formula & space group & functional & formation enthalpy [eV atom⁻¹] \\
\hline
ScPt6In & P4/mmm, tetragonal & HSE & -0.89 \\